Simulation summary

cubic yttria (Ia-3), manganese replacing yttrium, on the Y site with 6 O neighbours at a mean 2.28 Å, net spin 4 μB at charge +2 and 3 μB at charge +1 by HSE06 (remark: the same atoms are lower as another defect; from an extrapolated curve; such values missed their lab check) -> relaxation energy (charge +2, from the geometry of charge +1) 1.00 eV, Huang Rhys factor (charge +2, from the geometry of charge +1) 27
monoclinic hafnium oxide, La-on-Hf substitution next to a N-on-O substitution (LaHf–NO), charge -1, spin 1/2, on the O site with 4 Hf at a mean 2.20 Å, about C1 symmetry, nucleus: Hf with 6 O at 2.05 to 2.24 Å and 1 N at 2.24 Å, 2.24 Å from the atom with the most spin by DD-PBE0 on HSE06 geometries (remark: this charge is never the stable one; the isotropic part lacks core polarization) -> isotropic ¹⁷⁷Hf hyperfine coupling a -17.6 MHz, axial ¹⁷⁷Hf hyperfine coupling b (A∥ = a + 2b) -0.91 MHz
α-cristobalite SiO2(101) with 4.9 F per nm², ligand transfer F* + CCl4 → Cl* + CFCl3, which hands Cl to a top Si atom (originally bonded to 3 O and 1 F), 1.63 nm² cell by rev-vdW-DF2//r²SCAN+rVV10 (remark: not checked against measurements) -> adsorption energy before reaction (negative if bound) -0.29 eV, reaction energy (from the separated reactants to the separated products) 0.31 eV, reaction energy (from the separated reactants to the adsorbed products, before desorption) 0.03 eV, desorption energy of the gaseous product 0.28 eV
4H-silicon carbide, Ru-on-Si substitution (RuSi), 4H phase, defect on the Si h site, charge state +1, 1 unpaired spin, without free-carrier scattering, orientationally averaged by r²SCAN + T-matrix and Boltzmann transport (remark: this method missed its lab check on dopants that give free carriers; the defect's scattering is probably a little low; leaves out scattering by the defect's spin or reorientation; rough, as its electronic state depends on the k-points; sensitive to a small gap between the defect's levels) -> lattice thermal conductivity at 300 K (1e17 defects/cm³) 424 W/(m K), lattice thermal conductivity at 300 K (1e18 defects/cm³) 396 W/(m K), lattice thermal conductivity at 300 K (1e19 defects/cm³) 306 W/(m K), lattice thermal conductivity at 300 K (1e20 defects/cm³) 166 W/(m K)
macedonite (PbTiO$_3$), Ce-on-Pb substitution by r2SCAN -> Bader charge of the Ce atom (defect charge +2) 2.45 e, Bader charge of the Ce atom (defect charge +1) 2.19 e
gaseous GeCl3(OiPr), name: trichloro(isopropoxy)germane by G0W0@ωB97X-D3(BJ)//ωB97X-D3(BJ) -> binding energy of occupied level 7 (counted from the highest, with levels of like energy grouped) 13.5 eV, binding energy of occupied level 8 (counted from the highest, with levels of like energy grouped) 14.1 eV, binding energy of occupied level 9 (counted from the highest, with levels of like energy grouped) 14.2 eV, binding energy of occupied level 10 (counted from the highest, with levels of like energy grouped) 14.5 eV, binding energy of occupied level 11 (counted from the highest, with levels of like energy grouped) 15.5 eV, binding energy of occupied level 12 (counted from the highest, with levels of like energy grouped) 15.9 eV
Si(100)-(2×1), with one NH2 and one H on each dimer, and every NH2 on the same side of the row, band of the Hf-Cl stretch of Cl bonded to Hf (the lower in wavenumber of 2 such; one mode per cell) at the reacting site after the step N-H* + HfCl4 → N-HfCl3* + HCl, 1.2 nm² cell by r²SCAN+rVV10 (remark: the product may have lower forms) -> mean length of the stretching bonds 2.407 Å, Cartesian force constant between the bond's two atoms (along the bond) 8.9 eV/Å²
HCOOH(ads) → HCOO(ads) + H(ads) on Mo(110) at a C6H6 precoverage of 1.7 nm⁻², surface cell area 1.75 nm² by rev-vdW-DF2 -> O-H distance in the transition state (breaking bond) 1.26 Å, magnitude of the transition state's imaginary frequency (rigid slab) 1317 cm-1, net Bader charge on the adsorbate in the transition state -1.25 e, zero-point correction to the forward barrier -0.18 eV
InGaZnO4 in the amorphous phase, O atom (bonded to 1 In, 1 Ga and 1 Zn; 2.56 Å from the defect) at an O vacancy holding one H (charge -1; as H on metal; the missing O was bonded to 2 Ga and 1 Zn; nearest metals Ga at 1.4 Å, Zn at 1.9 Å, Ga at 2.3 Å, Ga at 3.0 Å and Zn at 3.4 Å) by LAK on r²SCAN geometries (remark: such values missed their lab check; a learned potential made the glass; it may ionize in a larger cell; metals trap two of the electrons, and in HSE06 such forms are almost never as stable as charge +1) -> quadrupole coupling C_Q of ¹⁷O 4.76 MHz
Ga2O3 in the amorphous phase, O atom (bonded to 2 Ga; 3.32 Å from the defect) at an O vacancy holding one H (charge +1; as H on metal; the missing O was bonded to 3 Ga; nearest metals Ga at 1.7 Å, Ga at 1.9 Å, Ga at 2.3 Å, Ga at 3.0 Å and Ga at 3.7 Å) by LAK on r²SCAN geometries (remark: such values missed their lab check; a learned potential made the glass) -> quadrupole coupling C_Q of ¹⁷O 4.04 MHz
hexagonal wurtzite AlN(0001) slab between the Ti-terminated (111) surfaces of two TiN electrodes shorted together, 8 cation planes thick, rock-salt TiN strained to fit the film, abrupt single-domain model, with 1 N added for each outermost cation at its top interface, polarized away from the top interface by r²SCAN+rVV10 (remark: not checked against measurements; an electrode reconstructed) -> out-of-plane polarization in the film's middle as a share of the bulk's 97 %
reaction CuCl* + Al* → AlCl* + Cu* on Al/Cu-terminated θ-CuAl2(101) by optB88-vdW//rev-vdW-DF2 (remark: the same calculation in rev-vdW-DF2 missed its lab check) -> activation barrier from the separately adsorbed reactants 0.34 eV
gas-phase conversion of InCl3 to In(SiCl3)Cl2 via silylation by Si2Cl6 with release of SiCl4 by CCSD(T)//ωB97X-D3(BJ) (remark: not checked against measurements) -> reaction enthalpy at 298 K -20.9 kJ/mol
m-zirconia, Mn-on-Zr substitution (MnZr), charge -1, spin 2, about C1 symmetry, nucleus: Zr with 7 O at 2.05 to 2.28 Å, 3.13 Å from the atom with the most spin by HSE06 (remark: hardly checked against measurements for such a metal; the isotropic part is numerically unsure by about 3 MHz; the isotropic part lacks core polarization) -> isotropic ⁹¹Zr hyperfine coupling a -3.10 MHz
zinc blende indium phosphide, Ni in an interstitial position (Ni_{i}), electrically neutral by PBEsol (partly with r²SCAN force constants) + T-matrix (remark: not checked against measurements) -> lowest resonant phonon-scattering frequency (sharp or broad, from the scattering phase shifts) 2.9 THz
N dopant at the O site of amorphous Ga-Zn-O with cation ratio Ga:Zn = 2:1, average over sites by HSE06 (relaxed in HSE06) (remark: a learned potential made the glass; not checked against measurements, and a related check on crystals missed; the RPA puts such levels lower in energy) -> transition level below conduction band (+1/-1) 1.45 eV